DFT results

free-standing HfO₂ slab (parent phase: monoclinic P21/c, orientation: (-111), cation layers: 3), 4 H₂O adsorbed on each surface per 44 Å² cell; LDA on r2SCAN+rVV10 geometries (remark: the same calculation in r2SCAN+rVV10 missed its lab check); surface formation energy (mean of both faces, relative to the crystal and free H2O at 0 K): -0.84 J m⁻²; average adsorption energy E_ads per H₂O molecule, referenced to the clean slab (negative if favourable): -1.522 eV